crystal	space group	case	theory	result
tetragonal FeNi2Al3	P4/mmm	-	PET-OMat-S (machine-learned potential)	G_H 86.92 GPa; modulus of elasticity (Hill average) 221.6 GPa; elastic constant C11 228.8 GPa; elastic constant C12 139.8 GPa; elastic constant C13 125.5 GPa; elastic constant C33 236.8 GPa
trigonal Ce2S2Te	P-3m1	at the lattice parameters of Lu2S2Te	PET-OMat-S (machine-learned potential)	G_H 26.67 GPa; modulus of elasticity (Hill average) 70.89 GPa; elastic constant C11 94.10 GPa; elastic constant C12 61.84 GPa; elastic constant C13 51.80 GPa; elastic constant C33 102.3 GPa
rhombohedral WAu4	R-3m	-	PET-OMat-S (machine-learned potential)	G_H 12.07 GPa; modulus of elasticity (Hill average) 35.32 GPa; elastic constant C11 200.7 GPa; elastic constant C12 186.2 GPa; elastic constant C13 119.2 GPa; elastic constant C33 183.3 GPa
orthorhombic Pb3SnTe4	Cmmm	-	MACE-MPA-0 (machine-learned potential)	G_H 20.35 GPa; modulus of elasticity (Hill average) 51.83 GPa; Poisson's ratio from the Hill-averaged bulk and shear moduli 0.274; polycrystalline P-wave velocity 2.957 km/s; v_t (polycrystal) 1.651 km/s; Debye temperature from elastic constants 167.7 K
MnRh5Ga6	Immm	-	PET-OMat-S (machine-learned potential)	G_H 64.28 GPa; modulus of elasticity (Hill average) 172.1 GPa; Poisson's ratio from the Hill-averaged bulk and shear moduli 0.339; polycrystalline P-wave velocity 5.143 km/s; v_t (polycrystal) 2.539 km/s; Debye temperature from elastic constants 354.6 K
trigonal Zr3TaAl2C2	P-3m1	-	SevenNet-l3i5 (machine-learned potential)	G_H 63.02 GPa; modulus of elasticity (Hill average) 163.2 GPa; elastic constant C11 213.5 GPa; elastic constant C12 96.55 GPa; elastic constant C13 92.24 GPa; elastic constant C33 206.1 GPa
cubic TaMo2	Fd-3m	-	MACE-MPA-0 (machine-learned potential)	G_H 61.59 GPa; modulus of elasticity (Hill average) 169.3 GPa; elastic constant C11 280.8 GPa; elastic constant C12 197.2 GPa; elastic constant C44 79.85 GPa; Poisson's ratio from the Hill-averaged bulk and shear moduli 0.375
LuCr2AlO6	R3	-	MACE-MPA-0+D3(BJ) (machine-learned potential)	G_H 89.10 GPa; modulus of elasticity (Hill average) 234.3 GPa; elastic constant C11 333.9 GPa; elastic constant C12 172.1 GPa; elastic constant C13 147.3 GPa; elastic constant C33 303.7 GPa
BaFeIrO6	P312	at 1.5 GPa	CHGNet 0.3.0 (machine-learned potential)	G_H 18.67 GPa; modulus of elasticity (Hill average) 51.23 GPa; elastic constant C11 107.5 GPa; elastic constant C12 65.94 GPa; elastic constant C13 49.07 GPa; elastic constant C33 76.58 GPa
CoNiAgCu	Pmm2	-	MACE-MPA-0 (machine-learned potential)	G_H 48.00 GPa; modulus of elasticity (Hill average) 129.2 GPa; Poisson's ratio from the Hill-averaged bulk and shear moduli 0.346; polycrystalline P-wave velocity 4.717 km/s; v_t (polycrystal) 2.290 km/s; Debye temperature from elastic constants 324.9 K
cubic Be4FeSn	F-43m	-	BEEF-vdW	G_H 90.62 GPa; modulus of elasticity (Hill average) 224.8 GPa; elastic constant C11 292.0 GPa; elastic constant C12 70.61 GPa; elastic constant C44 79.26 GPa; Poisson's ratio from the Hill-averaged bulk and shear moduli 0.240
hexagonal BiSF	P63mc	-	r2SCAN+D3(BJ)	G_H 18.66 GPa; modulus of elasticity (Hill average) 50.62 GPa; E − E(Pnma) 64.24 meV per atom; Poisson's ratio from the Hill-averaged bulk and shear moduli 0.356; polycrystalline P-wave velocity 3.515 km/s